Computed values

MgAg<sub>2</sub>SnSe<sub>4</sub> (I-42m) by GGA-PBEsol -> bulk modulus K 52 GPa
Au<sub>4</sub>Ag<sub>3</sub>Bi (Pmma), substitutional lithium impurity at the gold site (site 1 of 2), 1/16 substitution by PET-OMAD-S (machine-learned potential) -> substitutional energy -0.86 eV
Cu2CdSiSe4 (Pmn21), B substituting for Si, 1 in 4 by DFT-LDA (remark: doubtful: it includes the strain energy of another functional's geometry) -> substitutional energy 1.09 eV
Ba2AuCu (Fm-3m) by PET-OMAD-S (machine-learned potential) -> G<sub>VRH</sub> 12.54 GPa, polycrystalline Young's modulus (Hill) 33.32 GPa, elastic modulus C<sub>11</sub> 51.67 GPa, elastic modulus C<sub>12</sub> 22.83 GPa, elastic modulus C<sub>44</sub> 11.42 GPa, Poisson's ratio (Voigt–Reuss–Hill average) 0.329
InAl4P4Sb (Imm2) by PET-OMAD-S+D3(BJ) (machine-learned potential) -> average volume per atom 22.2 Å³/atom
Ti2Pd2In, (100) film, about 11 Å thick (on the ordered crystal's own axes), with Ag for the outermost Pd by r2SCAN meta-GGA (remark: doubtful: the cells may be in different spin or electronic states, so their differences needn't come from the stated change) -> vacuum work function 3.68 eV
YRuIn<sub>3</sub> (Pm-3m), neutral antisite ruthenium on the indium sublattice (14-fold site), vs. pure elements, 30 atoms/cell by r2SCAN+SOC (remark: doubtful: it includes the strain energy of another functional's geometry) -> energy of formation 1.57 eV
GaBNP, substitutional germanium impurity at the gallium site in a sheet, 1/8 substitution by r2SCAN meta-GGA -> lattice parameter along the a axis 3.224 Å, length of lattice vector b 5.629 Å, out-of-plane distance between the outermost atoms 3.298 Å, average of the 2 shortest interatomic distances from the doping site 1.870 Å, relative change in area per atom -0.529 %
cubic ScF<sub>3</sub> by HSE06 hybrid DFT (remark: doubtful) -> conduction-band effective mass 1.55 m_0
KMgSbBr<sub>4</sub>Cl<sub>2</sub> (C2) by PBEsol+D3(BJ) (remark: doubtful: it relaxed to a cell whose proportions differ from the given one's by over 8%) -> calculated band gap 2.75 eV
CoRu<sub>3</sub>Ni<sub>3</sub> (Imm2) by HSE06 hybrid DFT (remark: doubtful: the cell isn't fully relaxed) -> calculated band gap 0.00 eV
MoCo3Ni4 (I4/mmm), (100) surface, 3.5 Å film by HSE06 hybrid DFT (remark: doubtful) -> vacuum work function 4.34 eV
BaCaCuAl (R3m), Ni substituting for Al, 1 in 7 by OFR2 -> electronic DOS in a window of about ±0.4 eV centered on the Fermi energy 0.882 states/eV per atom
ordered Sn<sub>0.5</sub>Ge<sub>0.2</sub>Si<sub>0.3</sub> (Imm2), neutral antisite tin on the germanium sublattice (site 2 of 2), periodic cell with 30 atoms by HISS -> electronic DOS in a window of about ±0.4 eV centered on the Fermi energy 0.033 states/eV per atom
TaWN (10-10) (P31m), 4.5 Å thick layer by r2SCAN meta-GGA -> electronic DOS in a window of about ±0.2 eV centered on the Fermi energy 0.914 states/eV per atom
LaYPt<sub>2</sub> (Amm2) by GGA-PBEsol -> formation energy per atom -1.15 eV per atom